Computed values

Task: estimate the r2SCAN result for a (001) slab of YBi₁₂Cu₆O₁₄Se₆ [P4mm].
Answer: r2SCAN energy change on adsorption of CO₂ without dissociation -0.11 eV